First-principles data

crystal & symmetry & system & functional & remark & surface energy γ [J m⁻²] \\
\hline
tetragonal AcBiO2Te & I4mm & (103) face & r2SCAN+rVV10 & - & 0.8 \\
melilite-type Ba2ZnGe2OS6 & - & (100) face & r2SCAN & - & 0.6 \\
rhombohedral CuRuO2 & R-3m & (11-23) face & LDA & - & 1.5 \\
monoclinic NaLaMgTeO6 & P21 & (011) face & r2SCAN & - & 1.1 \\
tetragonal Cu3Hg4Ga & P4/mmm & (113) face & r2SCAN & perhaps lowered by a distortion & 0.4 \\
monoclinic Th2Te3Se & P21/m & (011) face & r2SCAN+rVV10 & - & 0.7 \\
PaAs & Fm-3m & (100) surface & PBEsol & - & 1.2 \\
monoclinic Ti2GeSi3 & C2 & (130) face & r2SCAN & - & 1.7 \\